| crystal | space group | system | observed | method | remark | result |
|---|---|---|---|---|---|---|
| GaIn3S8Sr2 | #16 | - | - | DFT-HSE06 | - | avg. distance from Ga to its 4 NNs 2.309 angstrom |
| Mn2Ni5Pt3 | #123 | Pd substituting for Ni (PdNi) (site 2 of 3), with 10% palladium | - | WC | - | density of electronic states g(E) within roughly 0.4 eV on either side of the Fermi level 1.265 states/eV per atom; spin polarisation near the Fermi level -11.82 %; total magnetic moment per cell 20.75 Bohr magnetons; maximum local spin moment 3.559 Bohr magnetons |
| CuPt3(110) | #123 | 3.9 Å thick layer | - | DFT-r2SCAN | - | surface energy γ 2.13 J/m² |
| As2Ga4NP | #121 | - | - | sX-LDA | - | computed largest gap near E_F 0.638 eV; computed occupied-unoccupied gap 0.638 eV |
| Mg2Tl | #157 | neutral H in an interstitial position (H_i), 54-site supercell, μ_Mg at the Mg-rich limit | - | DFT-r2SCAN | - | formation energy 0.21 eV |
| Ga2RuSc6(10-10) | #189 | 6.6 Å thick layer | - | r²SCAN+SOC | doubtful: it includes the strain energy of another functional's geometry | surface energy γ 1.39 J/m² |
| Ni2RhTe6(11-20) | #162 | 13.4 Å thick layer | - | DFT-PBEsol | - | WF 4.80 eV |
| AuBr7Cs2(100) | #139 | 8.0 Å thick layer | - | DFT-HSE06 | - | VBM depth below vacuum 7.10 eV |
| K2MgSnTe4 | #121 | neutral vacant K site (VK), 32 atoms/cell | - | HSEsol | doubtful | total magnetic moment per cell 1 Bohr magnetons |
| As4Ga3In | #25 | neutral As on the In site (AsIn), 32 atoms/cell | In0.25Ga0.75As (alloy, F-43m): band gap = 1.18 eV (film, strained on GaAs, optical measurement) | DFT-HSE06 | - | computed largest gap near E_F 0.508 eV; computed occupied-unoccupied gap 0.508 eV |
| Cr2Al | P-3m1 | (10-10) surface, 14.1 Å film | - | DFT-PBEsol | - | WF 4.00 eV |
| L12 Ni3Sn | Pm-3m | Ir substituting for Ni, 4.17% Ir | - | DFT-r2SCAN | - | cell length a 3.703 angstrom; average distance from the dopant site to its 12 nearest neighbors 2.655 angstrom; change in cell volume per atom 1.252 % |